{"compound": "Fe₄Pt₄Ni", "space_group": "I4/mmm, tetragonal", "system": "under 4 GPa pressure", "method": "HSE12", "net magnetic moment [μB/atom]": 1.77}
{"compound": "Fe3Al2B2", "space_group": "Cmmm", "method": "PBEsol+DMFT", "largest lasting moment of a d shell in the paramagnet [μB]": 0.618, "largest instantaneous moment of a d shell [μB]": 1.776, "mass enhancement of the quasiparticles": 1.821}